DFT results

Compound; Space group; Case; Functional; Mean interatomic distance between phosphorus and its 8 nearest neighbouring atoms [Å]; Mean interatomic distance between silicon and its 8 nearest neighbouring atoms [Å]
Mo₂SiP; P2₁/c; 2/2 superlattice; DFT (r2SCAN); 2.551; 2.570